Compound & Space group & Case & Functional & Formation enthalpy [eV] \\
\hline
cubic Ba2AlNbO6 & No. 225 & neutral niobium vacancy, Nb-rich & r²SCAN & 15.4 \\